Simulation summary

## trigonal S₄SnTi (P3̄m1), neutral v_S defect (site 4 of 4), 36-atom host supercell
rVV10 results
remark: doubtful: the moment doesn't fit the electron count, so bands are partly filled on this k-mesh
cell spin magnetic moment: 1.656 μB
largest local spin magnetic moment μ_spin: 0.466 μB

## monoclinic O₇Rb₂Se₂ (C2/c), N_O defect (site 1 of 4), substituted fraction x = 1/28
r²SCAN+rVV10 results
cell spin magnetic moment: 1 μB
largest local spin magnetic moment μ_spin: 0.691 μB

## fergusonite yttrium niobate, Se_Nb defect, substituted fraction x = 1/4
DFT-LDA results
cell spin magnetic moment: 1 μB
largest local spin magnetic moment μ_spin: 0.170 μB

## tetragonal ordered PbSe₀.₅Te₀.₅ (P4/nmm), neutral Pb_Se defect, 32-atom host supercell
mTASK results
remark: doubtful: the moment doesn't fit the electron count, so bands are partly filled on this k-mesh
cell spin magnetic moment: 2.132 μB
largest local spin magnetic moment μ_spin: 0.405 μB

## trigonal Hf₂S₃Se₅Sn₂ (P3m1), Bi_Se defect (site 3 of 5), substituted fraction x = 1/15
DFT-LDA results
remark: doubtful: the moment doesn't fit the electron count, so bands are partly filled on this k-mesh
cell spin magnetic moment: 0.738 μB
largest local spin magnetic moment μ_spin: 0.161 μB

## orthorhombic K₂P₃ (Fddd), neutral v_K defect (10-fold site), 40-atom host supercell
r²SCAN+D4 results
cell spin magnetic moment: 0.991 μB
largest local spin magnetic moment μ_spin: 0.085 μB

## wollastonite-type calcium metagermanate, Fe_Ge defect (site 3 of 3), substituted fraction x = 1/6
AM05 results
cell spin magnetic moment: 4 μB
largest local spin magnetic moment μ_spin: 3.024 μB

## tetragonal CaO₄Ru (I4₁), neutral Cuᵢ defect, 24-atom host supercell
DFT (r2SCAN) results
cell spin magnetic moment: 1 μB
largest local spin magnetic moment μ_spin: 0.890 μB

## Mo₂Se₄Te₂W, Bi_Se defect (site 2 of 4) in a sheet, substituted fraction x = 1/12
revTPSS results
cell spin magnetic moment: 1 μB
largest local spin magnetic moment μ_spin: 0.230 μB

## monoclinic HfS₈Sn₂Zr (C2/m), As_S defect (next to 1 Hf, 1 Sn and 1 Zr), substituted fraction x = 1/32
r²SCAN+D3(BJ) results
cell spin magnetic moment: 1 μB
largest local spin magnetic moment μ_spin: 0.422 μB

## monoclinic As₂GaIn₂P (Pm), Sn_As defect (site 4 of 4), substituted fraction x = 1/8
r²SCAN+rVV10 results
remark: doubtful: the moment doesn't fit the electron count, so bands are partly filled on this k-mesh
cell spin magnetic moment: 0.629 μB
largest local spin magnetic moment μ_spin: 0.134 μB

## tetragonal Cu₂GaMnSe₄ (I4̄2m), neutral v_Cu defect, 32-atom host supercell
hybrid DFT (HSE06) results
cell spin magnetic moment: 15 μB
largest local spin magnetic moment μ_spin: 4.260 μB

## trigonal Al₃O₂Sc₉ (P3̄m1), Co_Al defect (site 1 of 2), x_Co = 16.7%
hybrid DFT (HSE06) results
cell spin magnetic moment: 5.764 μB
largest local spin magnetic moment μ_spin: 2.097 μB

## hexagonal LaPO₄ (lanthanum orthophosphate) (P6₂22), neutral Pᵢ defect, 36-atom host supercell
DFT-LDA results
cell spin magnetic moment: 1 μB
largest local spin magnetic moment μ_spin: 0.602 μB

## rhombohedral FeMg₂O₆Ru (R3), neutral Ru_Fe defect, 40-atom host supercell
SCAN+rVV10 results
remark: doubtful
cell spin magnetic moment: 28 μB

## Al2AsSb (P3m1), neutral As vacancy (site 1 of 2), 32-atom cell
DFT (r2SCAN) results
remark: doubtful: the moment doesn't fit the electron count, so bands are partly filled on this k-mesh
cell spin magnetic moment: 0.778 μB
largest local spin magnetic moment μ_spin: 0.083 μB

## orthorhombic Mn₃Rb₂S₄ (Ibam), neutral v_Mn defect (site 2 of 2), 36-atom host supercell
DFT (PBEsol) results
remark: not the ground state; doubtful: it relaxed to a cell whose proportions differ from the given one's by over 8%
cell spin magnetic moment: 53 μB
largest local spin magnetic moment μ_spin: 4.129 μB

## tetragonal CaGeMg (P4/nmm), Sb_Ge defect, substituted fraction x = 1/8
HSEsol results
remark: doubtful: a missing or small moment may come from starting with too little spin, or none
cell spin magnetic moment: 0.000 μB
largest local spin magnetic moment μ_spin: 0.000 μB

## Al4B3P3As4 (R3m), neutral P vacancy (site 1 of 3), 56-atom cell
hybrid DFT (HSE06) results
remark: doubtful
cell spin magnetic moment: 0.500 μB
largest local spin magnetic moment μ_spin: 0.046 μB

## tetragonal CdGeIn₂N₄ (I4̄2m), neutral v_Cd defect, 32-atom host supercell
DFT-LDA results
cell spin magnetic moment: 2 μB
largest local spin magnetic moment μ_spin: 0.438 μB

## monoclinic Ba₂LaO₆Ta (C2/m), Rb_Ba defect, x_Rb = 8.33%
DFT (r2SCAN) results
cell spin magnetic moment: 1 μB
largest local spin magnetic moment μ_spin: 0.065 μB

## chalcopyrite magnesium silicon phosphide, Pd_Si defect, substituted fraction x = 1/16
DFT (r2SCAN) results
cell spin magnetic moment: 2 μB
largest local spin magnetic moment μ_spin: 0.400 μB

## trigonal ordered CdS₀.₂₅Se₀.₇₅ (P3m1), Ag_Cd defect (site 3 of 8), substituted fraction x = 1/24
DFT (PBEsol) results
remark: doubtful: the moment doesn't fit the electron count, so bands are partly filled on this k-mesh
cell spin magnetic moment: 0.525 μB
largest local spin magnetic moment μ_spin: 0.072 μB

## FrNa2SbS4 (I-42m), Sn substituting for Sb, 1 in 4
DFT-LDA results
cell spin magnetic moment: 0.997 μB
largest local spin magnetic moment μ_spin: 0.123 μB

## Cs3CdBr5 (I4/mcm), Al substituting for Cd, 1 in 4
DFT (r2SCAN) results
cell spin magnetic moment: 1 μB
largest local spin magnetic moment μ_spin: 0.350 μB

## triclinic Al₅B₂₀C₂N₂₃ (P1), long dopant–dopant distance
DFT (PBEsol) results
remark: doubtful: the cell isn't fully relaxed
cell spin magnetic moment: 1.009 μB
largest local spin magnetic moment μ_spin: 0.256 μB
pair interaction energy (negative = attractive): -0.334 eV

## chalcopyrite silver indium telluride, Mo_Ag defect, x_Mo = 25%
HSE06+SOC results
remark: doubtful: the moment doesn't fit the electron count, so bands are partly filled on this k-mesh
cell spin magnetic moment: 1.567 μB
largest local spin magnetic moment μ_spin: 1.302 μB
highest atom-resolved orbital moment mL in absolute value: 0.028 μB

## Si2CN4 (Aea2), Ni substituting for Si, 12.5% Ni
DFT (r2SCAN) results
cell spin magnetic moment: 4 μB
largest local spin magnetic moment μ_spin: 1.856 μB

## monoclinic Cs₂F₄O₂W (C2/m), N_O defect, substituted fraction x = 1/8
DFT (r2SCAN) results
cell spin magnetic moment: 1 μB
largest local spin magnetic moment μ_spin: 0.660 μB

## hexagonal gadolinium(III) oxide, Nb_Gd defect, substituted fraction x = 1/12
DFT (PBEsol) results
remark: doubtful
cell spin magnetic moment: 75 μB
largest local spin magnetic moment μ_spin: 6.763 μB

## rhombohedral Ba₂NH (barium nitride hydride) (R3m), neutral v_Ba defect (site 1 of 2), 28-atom host supercell
PBEsol+SOC results
cell spin magnetic moment: 1.977 μB
largest local spin magnetic moment μ_spin: 0.334 μB
highest atom-resolved orbital moment mL in absolute value: 0.015 μB

## Fe-langasite Fe₃NbO₁₄Si₂Sr₃, In_Si defect, substituted fraction x = 1/6
r²SCAN0 results
remark: not the ground state
cell spin magnetic moment: 44 μB
largest local spin magnetic moment μ_spin: 4.218 μB